K4CuO2I2 (#69) by r²SCAN+rVV10 => density 3.25 g/cm³, cohesive energy 3.22 eV/atom
Ca3LaSb3 (#161) by PBEsol => density 4.91 g/cm³
NaCdAs (#129) by r2SCAN => density 4.94 g/cm³, energy above competing phases 24 meV/atom, cohesive energy 2.16 eV/atom
discandium trisulfide (#62) by r2SCAN => density 3.36 g/cm³, energy above competing phases 114 meV/atom, cohesive energy 5.47 eV/atom; vs experimental value: Sc2S3 (Fddd): cohesive energy 5.71 eV per atom (heats of formation); Sc2S3 (orthorhombic, Fddd): density 2.91 g/cm³ (298 K)
Pb2PdF6 (#64) by r2SCAN => density 7.21 g/cm³, energy above competing phases -2 meV/atom, cohesive energy 3.85 eV/atom
FeRuO4 (#109) by r²SCAN+U => density 5.81 g/cm³
KNaZnPb (#59) by r²SCAN+rVV10 => density 4.47 g/cm³, energy above competing phases 71 meV/atom, cohesive energy 1.86 eV/atom, states at Fermi level 0.00 per eV per atom
Fe6Rh2N (I4/mmm) by r2SCAN => density 8.47 g/cm³, cohesive energy 4.92 eV/atom, states at Fermi level 0.442 per eV per atom
NaFeGeO4 (#7) by r²SCAN+U => density 3.39 g/cm³
SnGeSe2 (Pmc21) by r²SCAN+rVV10 => density 5.73 g/cm³, energy above competing phases 21 meV/atom, cohesive energy 3.57 eV/atom
CsInBiSb (#67) by r²SCAN+rVV10 => density 5.66 g/cm³, energy above competing phases 43 meV/atom, cohesive energy 2.57 eV/atom
Cr2TaO6 (#136) by r²SCAN+U => density 6.77 g/cm³, energy above competing phases 16 meV/atom, states at Fermi level 0.22 per eV per atom
Cs3AuPb5 (#194) by r2SCAN => density 5.79 g/cm³, energy above competing phases 153 meV/atom, cohesive energy 2.38 eV/atom
Sr2TaN3 (#36) by r2SCAN => density 5.86 g/cm³, cohesive energy 5.68 eV/atom
NiTi3N4 (P21/m) by r2SCAN => density 5.16 g/cm³, cohesive energy 6.13 eV/atom, states at Fermi level 0.31 per eV per atom
BaFe2SeS3 (#8) by r2SCAN => density 4.22 g/cm³, energy above competing phases 8 meV/atom, cohesive energy 4.38 eV/atom
Mg(OH)Br (P63mc) by PBE => density 3.41 g/cm³, energy above competing phases 60 meV/atom, cohesive energy 3.68 eV/atom
GdBiCuO4 (#107) by r²SCAN+rVV10 => density 8.80 g/cm³, energy above competing phases 23 meV/atom, cohesive energy 5.25 eV/atom
Rb2CaBeF6 (#225) by r²SCAN+rVV10 => density 4.16 g/cm³, energy above competing phases 155 meV/atom, cohesive energy 4.79 eV/atom
SrRhSi (#129), NSP calculation by r2SCAN => density 4.89 g/cm³, cohesive energy 4.81 eV/atom, states at Fermi level 0.43 per eV per atom
Tl2Sn2S5 (#15) by PBE => density 4.84 g/cm³, energy above competing phases 46 meV/atom, cohesive energy 3.20 eV/atom; vs experimental value: density 5.73 g/cm³ (monoclinic, calculated from lattice parameters, X-ray)
PbCl4 (P41212) by PBE => density 2.88 g/cm³, energy above competing phases 40 meV/atom, cohesive energy 2.42 eV/atom
Y2NiSi2 (#12) by r2SCAN => density 5.14 g/cm³, cohesive energy 5.30 eV/atom, states at Fermi level 0.46 per eV per atom
rubidium indium selenide (#140) by r2SCAN => density 4.81 g/cm³, energy above competing phases 18 meV/atom, cohesive energy 3.16 eV/atom
Ni2SiAs (#11) by PBE => density 6.80 g/cm³, energy above competing phases 74 meV/atom, cohesive energy 4.61 eV/atom, states at Fermi level 0.46 per eV per atom
Mo3O8 (Cmmm) by r²SCAN+U => density 4.67 g/cm³, energy above competing phases 45 meV/atom, states at Fermi level 0.09 per eV per atom
Fr2CdSnPo4 (#5) by r²SCAN+rVV10 => density 6.97 g/cm³, energy above competing phases 14 meV/atom
Sc4Mg4B6O5 (#166) by PBE => density 3.66 g/cm³, energy above competing phases 25 meV/atom, cohesive energy 5.81 eV/atom, states at Fermi level 0.23 per eV per atom
Na2MoO4 (I-42d) by r2SCAN => density 2.92 g/cm³, energy above competing phases 45 meV/atom, cohesive energy 4.93 eV/atom; vs experimental value: Na2MoO4 (cubic, H1_1 type, Fd-3m): density 3.6 g/cm³
CsNi2Se2 (#139) by r²SCAN+rVV10 => density 6.13 g/cm³, energy above competing phases 58 meV/atom, cohesive energy 3.85 eV/atom, states at Fermi level 0.67 per eV per atom
β-Fe2O(PO4) (#141) by r2SCAN => density 4.14 g/cm³, energy above competing phases -33 meV/atom, cohesive energy 5.37 eV/atom, states at Fermi level 0.10 per eV per atom; vs experimental value: Fe2O(PO4) (Pnma): density 4.18 g/cm³ (single crystal, direct density measurement)
YPt3B (#107) by r2SCAN => density 14.35 g/cm³, energy above competing phases 34 meV/atom, cohesive energy 6.44 eV/atom, states at Fermi level 0.33 per eV per atom